Relaxed structures from a DFT study of Co substituting for Ni at the coincidence interface of NiAl(110) with O-terminated α-quartz SiO2(0001)

They can include metastable forms and reference structures, such as a clean host or a free molecule. Learned potentials proposed many of the starting structures, and made any amorphous part.

A periodic cell (Al92CoNi91O96Si40, net moment 1.5 μB), relaxed in r2SCAN with the first 54 atoms held:
320
Lattice="8.5906 0 0 0 20.2483 0 -0.2055 -1.1179 22.9978" pbc="T T T"
Al 0.323 1.729 0.011
Al 5.979 9.548 0.025
Al 0.394 13.598 -0.001
Ni 4.376 11.595 0.145
Ni 4.623 15.631 0.084
Ni 7.573 15.771 0.084
Al 6.074 5.73 0.183
Ni 1.766 19.882 0.2
Ni 4.412 19.917 0.238
Ni 7.407 20.069 0.189
Ni 7.306 3.6 0.286
Ni 2.131 4.267 0.263
Ni 1.568 7.398 0.301
Ni 7.726 11.599 0.334
Ni 4.506 3.777 0.377
Ni 7.671 7.635 0.387
Ni 3.167 9.546 0.438
Ni 1.755 11.624 0.533
O 2.204 10.683 20.132
Si 1.721 12.199 20.113
Si 6.151 -0.818 20.418
Si 1.805 7.101 20.401
Si 5.924 9.851 20.381
Si 6.051 14.707 20.443
Si 1.688 17.089 20.406
Si 5.831 4.633 20.533
Si 1.35 2.234 20.606
O 5.475 0.411 21.19
O 1.165 8.38 21.202
O 6.087 8.532 21.294
O 2.344 15.921 21.348
O 1.01 3.581 21.419
O 5.422 11.062 21.354
O 6.557 13.489 21.383
O 5.229 15.69 21.448
O 6.41 18.176 21.432
O 2.326 6.003 21.451
Al 2.36 9.73 21.535
O 0.728 17.831 21.503
O 6.87 3.853 21.569
O 1.46 12.817 21.64
O 1.416 0.973 21.668
O 4.889 5.296 21.715
Al -0.101 4.444 22.546
Al 3.287 5 22.596
Al 5.874 12.322 22.563
Al 5.809 16.915 22.613
Al 5.644 0.659 22.918
Al 0.334 8.46 22.94
Al 3.006 16.685 22.894
Al 0.069 16.781 22.876
Al 2.833 0.674 22.972
Al 2.891 12.56 22.989
Ni 1.487 14.754 22.977
Ni 4.7 13.734 1.823
Ni 4.661 17.79 1.837
Ni 7.374 17.814 1.77
Ni 7.426 13.737 1.917
Al 3.175 15.746 1.942
Ni 1.738 17.77 1.905
Ni 7.423 1.649 2.008
Al 0.362 3.654 2.036
Al 0.326 15.738 1.971
Al 6.06 15.761 1.98
Al 0.269 19.822 2.047
Ni 1.721 1.558 2.065
Ni 4.568 1.609 2.076
Ni 4.498 5.673 2.067
Ni 7.556 5.652 2.067
Al 6.009 7.649 2.084
Al 3.2 7.735 2.055
Ni 7.481 9.663 2.058
Al 6.047 11.711 2.067
Ni 1.756 13.709 2.097
Al 3.126 19.815 2.125
Al 6.002 19.863 2.062
Al 6.003 3.661 2.204
Ni 1.768 5.701 2.184
Ni 4.723 9.709 2.19
Al 3.269 11.689 2.249
Al 3.117 3.593 2.252
Al 0.373 7.699 2.266
Ni 1.691 9.722 2.311
Al 0.284 11.719 2.318
Al 0.27 17.773 3.921
Al 3.188 17.774 3.941
Al 6.035 13.751 4.046
Ni 1.752 15.751 3.956
Ni 4.622 15.773 3.983
Ni 7.456 15.763 4.014
Al 6.039 17.792 3.965
Al 0.282 1.594 4.092
Al 3.142 1.583 4.137
Al 6.035 1.596 4.112
Ni 7.493 3.614 4.124
Al 0.317 5.644 4.144
Al 6.036 5.636 4.109
Ni 7.443 7.65 4.105
Ni 4.61 7.654 4.081
Al 3.22 13.747 4.077
Al 0.296 13.753 4.11
Ni 1.685 19.812 4.08
Ni 4.605 19.807 4.071
Ni 7.457 19.815 4.066
Ni 1.684 3.614 4.181
Ni 4.593 3.613 4.17
Al 3.166 5.644 4.167
Ni 1.8 7.683 4.168
Al 0.289 9.701 4.216
Al 3.214 9.696 4.198
Al 6.068 9.688 4.161
Ni 1.776 11.719 4.237
Ni 4.666 11.714 4.214
Ni 7.423 11.744 4.216
Ni 1.725 17.794 5.884
Al 0.357 15.749 6.046
Al 3.14 15.756 6.033
Ni 4.573 17.794 6
Ni 7.49 17.77 5.992
Ni 4.607 1.616 6.141
Ni 7.492 5.652 6.141
Al 6.034 7.65 6.131
Ni 1.77 13.716 6.148
Ni 4.615 13.748 6.15
Al 6.037 15.761 6.052
Al 0.294 19.814 6.12
Al 3.138 19.825 6.079
Al 6.036 19.813 6.091
Ni 1.683 1.593 6.177
Ni 7.481 1.589 6.179
Al 0.302 3.629 6.22
Al 3.125 3.616 6.17
Al 6.071 3.607 6.183
Ni 4.615 5.607 6.156
Ni 1.714 5.666 6.182
Al 0.313 7.681 6.158
Al 3.2 7.663 6.154
Ni 1.75 9.714 6.218
Ni 4.638 9.682 6.216
Ni 7.464 9.694 6.179
Al 0.299 11.722 6.241
Al 3.211 11.716 6.216
Al 6.053 11.739 6.241
Ni 7.467 13.749 6.173
Ni 4.492 15.79 8.027
Ni 7.594 15.753 8.034
Al 0.355 17.775 7.96
Al 3.084 17.791 7.954
Al 6.036 17.76 7.976
Al 3.151 1.585 8.102
Ni 4.546 3.597 8.145
Al 3.161 5.636 8.144
Al 6.088 5.621 8.112
Ni 1.792 7.683 8.13
Ni 7.444 7.674 8.125
Ni 4.536 19.788 8.062
Al 6.044 1.53 8.167
Al 0.285 1.574 8.246
Al 0.285 5.687 8.232
Ni 4.609 7.651 8.154
Al 0.291 9.693 8.199
Al 3.195 9.676 8.192
Al 6.073 9.695 8.17
Al 0.369 13.723 8.157
Al 3.22 13.721 8.195
Al 5.964 13.826 8.234
Ni 1.737 19.833 8.226
Co 7.463 19.789 8.151
Ni 1.723 3.623 8.306
Ni 7.553 3.606 8.283
Ni 1.803 11.72 8.261
Ni 4.634 11.698 8.265
Ni 7.398 11.769 8.35
Ni 1.782 15.703 8.284
Ni 4.544 17.742 9.768
Ni 7.486 17.797 9.812
Ni 7.493 13.803 9.944
Ni 6.074 15.825 9.851
Ni 4.551 1.577 10
Ni 1.782 5.649 10.029
Ni 4.668 5.695 9.965
Ni 4.681 9.643 10.022
Ni 1.689 17.789 9.956
Ni 1.846 1.586 10.06
Al 5.969 3.596 10.079
Ni 7.394 5.595 10.148
Ni 0.327 7.63 10.058
Ni 7.454 9.598 10.093
Ni 1.72 9.705 10.052
Ni 1.8 13.645 10.105
Ni 7.388 1.635 10.178
Al 6.085 7.661 10.221
Ni 5.927 19.706 10.159
Al 0.147 -0.407 10.329
Al 3.259 11.611 10.35
Al 0.307 11.748 10.324
Al 0.257 15.837 10.324
Al 3.298 15.798 10.349
Al 3.143 7.673 10.416
Al 3.304 19.736 10.44
Al 3.251 3.666 10.497
Al 0.4 3.589 10.608
Al 6.045 11.727 10.569
O 4.573 12.342 11.627
O 7.636 11.305 11.7
O 3.16 14.532 11.652
Al 5.991 17.478 11.664
O 0.211 15.328 12.034
Al 5.532 0.882 12.076
Al 0.942 8.041 12.204
Al 1.369 18.349 12.174
O 0.331 -0.437 12.303
O 3.64 4.135 12.267
O 0.65 4.189 12.311
Al 5.27 5.395 12.284
O 7.077 5.595 12.299
O 2.769 7.958 12.291
O 2.919 19.196 12.532
O 7.137 1.433 12.564
Si 3.952 13.507 12.651
O 4.611 17.155 12.713
O 7.237 17.37 12.88
O 0.472 9.434 13.099
O 4.496 1.727 13.182
Si 8.356 5.191 13.18
O 4.989 6.849 13.16
Si 8.155 10.736 13.181
Si 8.213 16.176 13.238
Si 8.288 0.656 13.354
Si 4.024 18.427 13.442
Si 4.023 3.18 13.527
Si 3.829 7.836 13.54
O 5.137 14.275 13.472
O 0.633 6.611 13.691
O 2.967 12.716 13.704
O 0.992 17.236 13.682
O 5.238 19.515 13.724
O 0.409 11.969 13.823
O 0.794 1.696 13.918
O 5.298 4.197 13.953
O 4.425 9.275 13.986
O 6.816 10.409 14.001
O 7.565 15.186 14.352
O 7.642 -0.143 14.627
O 7.802 4.596 14.6
O 2.928 3.087 14.704
Si 1.767 12.184 14.687
O 2.99 7.196 14.768
Si 6.087 14.597 14.763
O 3.29 17.949 14.81
Si 5.712 9.662 14.889
Si 6.158 -0.58 15.088
Si 1.815 17.392 15.138
Si 1.725 2.1 15.171
Si 6.326 4.408 15.231
Si 1.459 6.946 15.158
O 2.038 10.776 15.463
O 6.295 8.319 15.594
O 6.243 13.199 15.55
O 1.727 15.918 15.698
O 2.212 0.699 15.811
O 0.942 8.316 15.843
O 1.52 13.306 15.825
O 5.441 15.7 15.766
O 6.145 18.264 15.846
O 5.467 0.562 15.984
O 5.853 5.711 16.038
O 5.284 10.726 16.015
O 6.228 3.089 16.123
O 1.407 5.657 16.11
O 1.138 18.489 16.09
O 0.972 2.981 16.304
Si 1.545 9.671 16.556
Si 6.062 7.175 16.708
Si 5.726 12.136 16.655
Si 1.575 14.654 16.692
Si 5.757 16.965 16.731
Si 1.704 -0.428 16.852
Si 5.675 1.822 16.962
Si 1.236 4.37 17.088
O 2.83 9.265 17.441
O 4.393 12.654 17.392
O 0.361 10.263 17.487
O 0.202 14.781 17.536
O 4.253 2.206 17.629
O 7.392 7.077 17.632
O 4.762 7.501 17.597
O 2.879 14.739 17.636
O 4.409 17.225 17.595
O 0.46 0.132 17.689
O 6.926 11.94 17.698
O 7.055 16.725 17.668
O 2.978 -0.806 17.751
O -0.118 4.643 17.941
O 2.574 4.221 18.021
O 6.753 1.437 18.076
Si 3.863 8.547 18.445
Si 3.843 13.734 18.447
Si 8.052 11.139 18.515
Si 8.143 15.894 18.522
Si 3.871 18.394 18.592
Si 3.6 3.174 18.744
Si 7.952 5.989 18.685
Si 8.038 0.764 18.763
O 0.804 16.751 19.088
O 4.817 9.605 19.2
O 0.372 12.283 19.233
O 5.109 14.418 19.159
O 5.207 19.069 19.155
O 0.652 6.562 19.433
O 0.181 1.962 19.546
O 4.845 3.886 19.506
O 3.049 7.689 19.556
O 7.332 10.212 19.629
O 2.929 13.099 19.588
O 6.742 5.649 19.695
O 7.591 -0.399 19.781
O 2.766 2.322 19.831
O 7.417 15.315 19.831
O 2.962 17.905 19.828

A periodic cell (Al92CoNi91O96Si40, net moment 1.4 μB), relaxed in r2SCAN with the first 54 atoms held:
320
Lattice="8.5906 0 0 0 20.2483 0 -0.2055 -1.1179 22.9978" pbc="T T T"
Al 0.323 1.729 0.011
Al 5.979 9.548 0.025
Al 0.394 13.598 -0.001
Ni 4.376 11.595 0.145
Ni 4.623 15.631 0.084
Ni 7.573 15.771 0.084
Al 6.074 5.73 0.183
Ni 1.766 19.882 0.2
Ni 4.412 19.917 0.238
Ni 7.407 20.069 0.189
Ni 7.306 3.6 0.286
Ni 2.131 4.267 0.263
Ni 1.568 7.398 0.301
Ni 7.726 11.599 0.334
Ni 4.506 3.777 0.377
Ni 7.671 7.635 0.387
Ni 3.167 9.546 0.438
Ni 1.755 11.624 0.533
O 2.204 10.683 20.132
Si 1.721 12.199 20.113
Si 6.151 -0.818 20.418
Si 1.805 7.101 20.401
Si 5.924 9.851 20.381
Si 6.051 14.707 20.443
Si 1.688 17.089 20.406
Si 5.831 4.633 20.533
Si 1.35 2.234 20.606
O 5.475 0.411 21.19
O 1.165 8.38 21.202
O 6.087 8.532 21.294
O 2.344 15.921 21.348
O 1.01 3.581 21.419
O 5.422 11.062 21.354
O 6.557 13.489 21.383
O 5.229 15.69 21.448
O 6.41 18.176 21.432
O 2.326 6.003 21.451
Al 2.36 9.73 21.535
O 0.728 17.831 21.503
O 6.87 3.853 21.569
O 1.46 12.817 21.64
O 1.416 0.973 21.668
O 4.889 5.296 21.715
Al -0.101 4.444 22.546
Al 3.287 5 22.596
Al 5.874 12.322 22.563
Al 5.809 16.915 22.613
Al 5.644 0.659 22.918
Al 0.334 8.46 22.94
Al 3.006 16.685 22.894
Al 0.069 16.781 22.876
Al 2.833 0.674 22.972
Al 2.891 12.56 22.989
Ni 1.487 14.754 22.977
Ni 4.699 13.732 1.821
Ni 4.661 17.792 1.837
Ni 7.374 17.813 1.771
Ni 7.426 13.738 1.92
Al 3.176 15.746 1.944
Ni 1.737 17.769 1.904
Ni 7.423 1.65 2.006
Al 0.363 3.656 2.034
Al 0.328 15.736 1.969
Al 6.056 15.76 1.98
Al 0.268 19.822 2.047
Ni 1.72 1.558 2.063
Ni 4.567 1.609 2.072
Ni 4.498 5.672 2.069
Ni 7.555 5.653 2.067
Al 6.009 7.65 2.085
Al 3.199 7.735 2.056
Ni 7.48 9.664 2.058
Al 6.046 11.711 2.067
Ni 1.758 13.708 2.098
Al 3.124 19.814 2.122
Al 6.003 19.864 2.06
Al 6.002 3.661 2.203
Ni 1.768 5.702 2.184
Ni 4.722 9.709 2.19
Al 3.27 11.69 2.25
Al 3.116 3.594 2.251
Al 0.372 7.7 2.267
Ni 1.691 9.722 2.311
Al 0.284 11.719 2.318
Al 0.269 17.77 3.917
Al 3.185 17.774 3.941
Al 6.03 13.751 4.047
Ni 1.751 15.75 3.957
Ni 4.621 15.781 3.993
Ni 7.456 15.753 4.003
Al 6.039 17.791 3.962
Al 0.28 1.594 4.088
Al 3.14 1.582 4.133
Al 6.037 1.596 4.106
Ni 7.495 3.621 4.112
Al 0.317 5.646 4.144
Al 6.035 5.637 4.11
Ni 7.443 7.65 4.108
Ni 4.609 7.653 4.082
Al 3.221 13.749 4.079
Al 0.297 13.751 4.111
Ni 1.689 19.811 4.077
Ni 4.601 19.807 4.058
Ni 7.455 19.812 4.068
Ni 1.682 3.614 4.178
Ni 4.592 3.607 4.174
Al 3.165 5.644 4.168
Ni 1.799 7.683 4.169
Al 0.288 9.702 4.216
Al 3.214 9.697 4.199
Al 6.068 9.689 4.161
Ni 1.776 11.719 4.237
Ni 4.664 11.713 4.215
Ni 7.422 11.746 4.218
Ni 1.718 17.794 5.883
Al 0.356 15.748 6.044
Al 3.139 15.76 6.038
Ni 4.574 17.797 5.999
Ni 7.491 17.758 5.979
Ni 4.607 1.62 6.13
Ni 7.491 5.651 6.144
Al 6.033 7.653 6.133
Ni 1.77 13.718 6.149
Al 6.033 15.761 6.051
Al 0.293 19.812 6.106
Al 3.14 19.828 6.083
Al 6.03 19.814 6.084
Ni 1.678 1.595 6.173
Ni 7.484 1.589 6.173
Al 0.301 3.633 6.215
Al 3.122 3.619 6.167
Al 6.071 3.61 6.176
Ni 4.612 5.612 6.157
Ni 1.713 5.67 6.183
Al 0.311 7.683 6.159
Al 3.199 7.668 6.155
Ni 1.748 9.717 6.218
Ni 4.637 9.687 6.219
Ni 7.463 9.696 6.179
Al 0.297 11.726 6.242
Al 3.209 11.719 6.218
Al 6.052 11.742 6.243
Ni 4.613 13.749 6.155
Ni 7.463 13.753 6.174
Ni 4.487 15.793 8.037
Ni 7.588 15.768 8.027
Al 0.356 17.776 7.955
Al 3.087 17.807 7.958
Al 6.03 17.769 7.969
Al 3.151 1.583 8.099
Ni 4.544 3.611 8.137
Al 3.16 5.645 8.144
Al 6.085 5.631 8.112
Ni 1.79 7.69 8.131
Ni 7.443 7.681 8.128
Co 4.556 19.796 8.074
Ni 7.485 19.8 8.127
Al 6.041 1.538 8.152
Al 0.285 1.592 8.235
Al 0.284 5.692 8.233
Ni 4.607 7.661 8.155
Al 0.29 9.7 8.2
Al 3.192 9.685 8.193
Al 6.072 9.702 8.172
Al 0.366 13.735 8.158
Al 3.217 13.727 8.199
Al 5.964 13.835 8.24
Ni 1.707 19.842 8.215
Ni 1.727 3.632 8.302
Ni 7.543 3.616 8.271
Ni 1.798 11.729 8.263
Ni 4.633 11.706 8.266
Ni 1.784 15.714 8.289
Ni 7.399 11.777 8.351
Ni 4.547 17.744 9.778
Ni 7.474 17.834 9.797
Ni 7.496 13.813 9.948
Ni 6.08 15.841 9.851
Ni 4.557 1.605 9.994
Ni 1.781 5.656 10.03
Ni 4.665 5.708 9.966
Ni 4.678 9.651 10.024
Ni 1.682 17.812 9.956
Ni 1.832 1.599 10.056
Ni 7.381 1.655 10.141
Al 5.965 3.609 10.079
Ni 7.392 5.604 10.148
Ni 0.327 7.636 10.06
Ni 7.453 9.607 10.094
Ni 1.719 9.713 10.053
Ni 1.796 13.655 10.11
Al 6.084 7.67 10.224
Ni 5.92 19.735 10.156
Al 0.124 -0.381 10.345
Al 3.257 11.621 10.35
Al 0.306 11.756 10.327
Al 0.242 15.868 10.315
Al 3.299 -0.489 10.409
Al 3.138 7.682 10.418
Al 3.29 15.808 10.36
Al 3.25 3.677 10.506
Al 0.393 3.595 10.607
Al 6.044 11.736 10.57
O 4.571 12.35 11.627
O 7.634 11.308 11.701
O 3.151 14.536 11.657
Al 6.014 17.514 11.666
O 0.193 15.346 12.02
Al 5.543 0.924 12.067
Al 0.94 8.038 12.208
Al 1.37 18.373 12.18
O 0.314 -0.425 12.311
O 0.647 4.189 12.31
O 3.634 4.152 12.278
Al 5.264 5.394 12.288
O 7.073 5.593 12.301
O 2.768 7.96 12.294
O 7.119 1.455 12.637
O 2.908 19.212 12.557
Si 3.949 13.513 12.654
O 4.606 17.178 12.674
O 7.229 17.377 12.908
O 0.467 9.433 13.099
O 4.463 1.726 13.165
Si 8.353 5.189 13.181
O 4.987 6.849 13.164
Si 8.152 10.736 13.182
Si 8.212 16.183 13.24
Si 8.281 0.659 13.381
Si 4.024 18.433 13.441
Si 4.016 3.183 13.529
Si 3.828 7.836 13.543
O 5.135 14.282 13.473
O 0.631 6.61 13.692
O 2.967 12.717 13.707
O 0.995 17.236 13.678
O 5.241 19.508 13.738
O 0.41 11.968 13.822
O 0.801 1.691 13.932
O 5.3 4.189 13.955
O 4.424 9.275 13.989
O 6.813 10.412 14.001
O 7.57 15.179 14.348
O 7.802 4.596 14.603
O 7.654 -0.16 14.652
O 2.929 3.093 14.716
Si 1.767 12.182 14.688
O 2.987 7.195 14.77
Si 6.09 14.598 14.762
O 3.305 17.919 14.806
Si 5.711 9.663 14.89
Si 6.16 -0.581 15.097
Si 1.822 17.385 15.133
Si 1.731 2.1 15.182
Si 6.326 4.407 15.232
Si 1.457 6.944 15.16
O 2.038 10.772 15.461
O 6.241 13.199 15.548
O 6.296 8.321 15.595
O 1.717 15.912 15.696
O 2.223 0.701 15.823
O 0.94 8.314 15.845
O 1.519 13.3 15.829
O 5.446 15.703 15.764
O 6.14 18.271 15.87
O 5.467 0.572 15.978
O 5.851 5.714 16.033
O 5.283 10.726 16.017
O 6.232 3.096 16.136
O 1.406 5.656 16.113
O 1.153 18.488 16.084
O 0.973 2.979 16.313
Si 1.544 9.67 16.556
Si 6.061 7.175 16.706
Si 5.726 12.136 16.655
Si 1.574 14.65 16.693
Si 5.758 16.962 16.739
Si 1.711 -0.432 16.854
Si 5.677 1.823 16.965
Si 1.237 4.37 17.093
O 2.829 9.264 17.442
O 4.393 12.654 17.392
O 0.36 10.264 17.486
O 0.203 14.774 17.541
O 4.255 2.205 17.633
O 7.391 7.075 17.631
O 4.761 7.502 17.596
O 2.88 14.739 17.633
O 4.409 17.212 17.607
O 0.466 0.122 17.694
O 6.927 11.942 17.697
O 7.057 16.719 17.671
O 2.986 -0.813 17.751
O -0.117 4.642 17.945
O 2.576 4.223 18.024
O 6.757 1.43 18.075
Si 3.863 8.547 18.445
Si 3.843 13.735 18.446
Si 8.052 11.139 18.515
Si 8.146 15.89 18.525
Si 3.874 18.388 18.596
Si 3.601 3.174 18.746
Si 7.952 5.99 18.686
Si 8.042 0.759 18.763
O 0.807 16.748 19.088
O 4.817 9.605 19.201
O 0.371 12.282 19.234
O 5.11 14.418 19.159
O 5.21 19.066 19.155
O 0.651 6.565 19.433
O 0.183 1.96 19.544
O 4.847 3.886 19.507
O 3.049 7.689 19.556
O 7.331 10.212 19.628
O 2.928 13.101 19.588
O 6.741 5.651 19.697
O 7.593 -0.4 19.785
O 2.768 2.323 19.834
O 7.419 15.315 19.834
O 2.962 17.906 19.833

A slab (Al92CoNi91O96Si40, net moment 3.2 μB), relaxed in r2SCAN with the first 54 atoms held:
320
Lattice="8.5906 0 0 0 20.2483 0 0 0 36.5" pbc="T T F"
Si 1.721 12.199 15.049
O 2.204 10.683 15.067
Si 1.805 7.101 15.336
Si 5.924 9.851 15.316
Si 1.688 17.089 15.341
Si 6.051 14.707 15.378
Si 6.151 19.43 15.353
Si 1.35 2.234 15.541
Si 5.831 4.633 15.468
O 5.475 0.411 16.125
O 1.165 8.38 16.137
O 6.087 8.532 16.229
O 5.422 11.062 16.289
O 6.557 13.489 16.318
O 2.344 15.921 16.283
O 1.01 3.581 16.354
O 2.326 6.003 16.386
O 5.229 15.69 16.383
O 0.728 17.831 16.438
O 6.41 18.176 16.367
O 6.87 3.853 16.504
Al 2.36 9.73 16.47
O 1.416 0.973 16.603
O 4.889 5.296 16.65
O 1.46 12.817 16.575
Al 8.49 4.444 17.481
Al 3.287 5 17.531
Al 5.874 12.322 17.498
Al 5.809 16.915 17.548
Al 3.006 16.685 17.829
Al 0.069 16.781 17.811
Al 0.117 0.612 17.944
Al 2.833 0.674 17.907
Al 5.644 0.659 17.853
Al 0.334 8.46 17.875
Al 0.188 12.48 17.932
Al 2.891 12.56 17.924
Ni 1.487 14.754 17.912
Al 5.774 8.43 17.958
Ni 4.417 14.513 18.017
Ni 7.367 14.653 18.017
Al 5.869 4.613 18.116
Ni 4.17 10.477 18.078
Ni 1.561 18.764 18.133
Ni 7.201 18.951 18.122
Ni 7.101 2.482 18.219
Ni 1.925 3.15 18.195
Ni 1.363 6.28 18.234
Ni 4.206 18.799 18.171
Ni 4.3 2.659 18.31
Ni 7.466 6.517 18.319
Ni 7.521 10.481 18.267
Ni 2.962 8.428 18.371
Ni 1.549 10.507 18.466
O 3.618 18.618 6.503
O 4.516 12.815 6.595
O 8.092 16.007 6.605
O 0.288 10.152 6.719
O 0.006 0.398 6.841
O 4.615 2.852 6.847
O 8.556 5.293 6.849
O 4.35 7.267 6.872
O 5.252 11.874 7.68
O 0.921 4.363 7.764
O 5.013 16.925 7.786
O 0.909 19.726 7.812
O 5.273 1.828 7.91
O 0.964 9.305 7.914
Si 7.526 16.324 8.05
Si 3.848 18.122 8.016
O 5.219 6.629 8.072
Si 4.05 12.868 8.144
Si 8.334 10.338 8.231
O 6.292 17.476 8.171
Si 8.286 0.371 8.428
Si 4.067 2.819 8.367
Si 8.296 5.201 8.44
Si 3.972 7.626 8.403
O 2.628 12.287 8.579
O 6.916 9.771 8.678
O 6.962 14.955 8.742
O 2.58 17.401 8.699
O 2.62 2.279 8.757
O 7.056 4.423 9.072
O 2.669 7.039 9.105
O 4.365 9.04 9.066
O 0.115 11.643 9.106
O 4.423 14.099 9.107
O 8.553 17.045 9.089
O 4.402 19.228 9.071
O 7.014 19.921 9.056
O 0.128 1.601 9.385
O 4.447 3.979 9.425
O 0.092 6.423 9.422
Si 5.734 9.573 9.749
Si 1.529 12.128 9.748
Si 5.808 14.618 9.795
Si 1.382 17.335 9.763
Si 5.694 19.638 9.929
Si 1.564 2.074 9.953
Si 5.845 4.386 10.131
Si 1.427 6.998 10.13
O 5.403 10.953 10.513
O 1.347 13.518 10.525
O 1.287 18.726 10.61
O 5.351 0.792 10.683
O 1.102 8.477 10.688
O 5.471 15.913 10.691
O 1.327 3.461 10.762
O 5.668 5.837 10.817
O 6.234 8.46 10.813
O 2.007 10.987 10.79
O 6.307 13.432 10.779
O 1.712 16.149 10.815
O 2.146 0.959 10.963
O 6 18.515 11.057
O 6.157 3.274 11.268
O 1.823 5.999 11.357
Si 1.655 9.666 11.635
Si 5.829 12.111 11.555
Si 1.588 14.736 11.551
Si 6.063 7.13 11.69
Si 5.788 17.074 11.746
Si 1.777 19.814 11.689
Si 5.725 1.824 11.849
Si 1.515 4.524 11.953
O 3.014 9.156 12.33
O 2.977 14.537 12.372
O 7.461 6.893 12.469
O 7.064 11.632 12.461
O 4.531 12.422 12.475
O 0.285 14.746 12.535
O 3.07 19.316 12.512
O 7.151 16.768 12.577
O 4.381 2.006 12.743
O 0.517 10.003 12.728
O 4.487 17.106 12.729
O 0.581 20.116 12.73
O 6.929 1.28 12.767
O 0.125 4.592 12.815
O 4.872 7.339 12.763
O 2.749 4.112 12.926
Si 3.886 13.626 13.338
Si 3.948 8.472 13.431
Si 8.174 15.881 13.444
Si 8.122 11.023 13.493
Si 3.876 18.369 13.533
Si 8.121 0.66 13.641
Si 8.047 5.869 13.562
Si 3.683 3.058 13.72
O 0.822 16.733 14.042
O 4.851 9.607 14.132
O 5.101 14.361 14.114
O 5.176 19.108 14.118
O 0.359 12.251 14.18
O 0.23 1.9 14.435
O 0.664 6.548 14.374
O 4.873 3.827 14.499
O 2.901 13.115 14.5
O 6.825 5.527 14.576
O 3.068 7.731 14.57
O 7.354 10.218 14.66
O 7.587 19.859 14.744
O 2.796 2.309 14.84
O 7.402 15.331 14.755
O 2.925 17.975 14.787
Ni 7.177 16.69 19.72
Ni 4.481 12.616 19.765
Ni 7.213 12.614 19.827
Ni 1.525 16.65 19.848
Ni 4.454 16.678 19.777
Ni 7.221 0.532 19.928
Al 0.119 14.62 19.903
Al 2.965 14.636 19.872
Al 5.852 14.645 19.9
Ni 1.517 0.437 19.988
Ni 4.359 0.491 19.993
Al 0.158 2.539 19.962
Ni 7.339 4.528 20.025
Ni 4.3 4.555 20.018
Al 5.812 6.528 20.039
Al 2.99 6.611 20.006
Ni 7.272 8.547 19.997
Al 5.836 10.588 19.981
Ni 1.553 12.591 20.02
Al 0.062 18.698 19.987
Al 5.801 18.742 19.992
Al 5.795 2.544 20.13
Ni 1.557 4.577 20.138
Ni 4.518 8.579 20.128
Al 2.919 18.689 20.058
Al 2.914 2.479 20.177
Al 0.157 6.57 20.217
Ni 1.48 8.593 20.245
Al 0.077 10.595 20.237
Al 3.062 10.557 20.168
Ni 1.546 14.634 21.887
Ni 7.24 14.642 21.922
Ni 4.417 14.655 21.894
Al 0.066 16.654 21.899
Al 2.978 16.654 21.904
Al 5.834 16.672 21.911
Al 0.077 0.473 22.003
Al 5.822 0.475 22.023
Ni 7.282 2.498 22.03
Ni 4.407 6.537 22.05
Al 0.078 12.638 22.012
Al 3.02 12.632 21.993
Al 5.819 12.633 21.954
Ni 1.488 18.679 22.016
Ni 4.405 18.678 21.998
Ni 7.244 18.694 22.011
Al 2.948 0.46 22.051
Ni 1.484 2.495 22.086
Ni 4.389 2.501 22.094
Al 0.105 4.527 22.116
Al 2.963 4.53 22.122
Al 5.829 4.521 22.07
Ni 7.232 6.523 22.093
Ni 1.589 6.558 22.136
Al 2.999 8.568 22.132
Al 5.864 8.559 22.105
Ni 1.572 10.608 22.134
Ni 4.456 10.592 22.111
Ni 7.202 10.62 22.107
Al 0.076 8.571 22.154
Al 0.103 14.641 23.947
Al 2.97 14.646 23.944
Ni 1.535 16.663 23.905
Ni 1.507 0.491 24.048
Ni 1.564 12.61 24.022
Ni 7.217 12.627 24.041
Al 5.819 14.656 23.961
Ni 4.405 16.686 23.976
Ni 7.234 16.669 23.998
Al 0.092 18.696 24.022
Al 2.948 18.701 24.007
Al 5.821 18.696 24.031
Ni 4.406 0.487 24.062
Ni 7.25 0.475 24.051
Al 0.087 2.513 24.1
Al 2.951 2.504 24.096
Al 5.841 2.494 24.099
Ni 4.414 4.507 24.128
Al 2.993 6.544 24.145
Al 5.823 6.539 24.135
Al 0.103 6.55 24.124
Ni 4.42 8.557 24.135
Al 0.095 10.603 24.095
Al 2.989 10.597 24.105
Al 5.836 10.604 24.125
Ni 4.419 12.62 24.089
Ni 1.532 4.544 24.156
Ni 7.25 4.533 24.157
Ni 1.535 8.579 24.16
Ni 7.264 8.571 24.15
Ni 7.285 14.67 25.948
Al 0.176 16.659 25.926
Al 2.95 0.48 26.05
Al 0.094 12.627 25.99
Ni 1.545 14.618 25.97
Ni 4.352 14.682 25.953
Al 2.912 16.673 25.96
Ni 4.333 18.691 26.008
Ni 7.293 18.66 26.028
Al 5.83 0.411 26.1
Al 0.103 0.478 26.058
Ni 1.529 2.501 26.103
Ni 4.397 2.485 26.12
Ni 7.26 2.491 26.114
Ni 1.559 6.565 26.128
Ni 7.253 6.56 26.133
Al 2.989 8.586 26.135
Al 5.82 8.584 26.138
Ni 1.529 10.597 26.099
Ni 4.408 10.614 26.089
Ni 7.263 10.611 26.104
Al 2.997 12.619 26.109
Al 5.785 16.662 26.091
Ni 1.533 18.716 26.056
Al 0.107 4.546 26.174
Al 2.972 4.519 26.158
Al 5.822 4.525 26.178
Ni 4.398 6.557 26.189
Al 0.104 8.555 26.184
Al 5.78 12.706 26.204
Ni 1.48 12.638 27.923
Ni 7.351 12.612 27.941
Ni 4.183 16.589 27.946
Ni 7.46 16.663 27.855
Ni 1.562 0.465 27.984
Ni 4.353 0.464 28.017
Ni 7.282 0.496 28.02
Ni 5.871 14.757 27.953
Ni 1.491 16.682 28.031
Ni 5.787 18.533 27.964
Ni 1.538 4.479 28.076
Ni 7.273 4.484 28.143
Ni 0.118 6.479 28.111
Ni 1.581 8.627 28.087
Ni 7.235 8.643 28.086
Ni 4.387 8.667 28.068
Al 0.074 14.594 28.059
Al 2.982 14.574 28.076
Al 0.069 18.772 28.101
Al 0.118 2.467 28.224
Al 2.971 2.494 28.239
Al 5.814 2.464 28.165
Co 4.388 4.561 28.154
Al 5.894 6.632 28.22
Al 0.116 10.65 28.214
Al 5.846 10.648 28.154
Al 2.955 10.676 28.161
Al 3.021 18.681 28.164
Al 2.889 6.567 28.27
Al 5.863 16.721 29.57
Al 5.845 19.979 29.702
Al 0.104 8.011 29.791
Al 5.826 4.537 29.991
Al 8.589 16.682 29.951
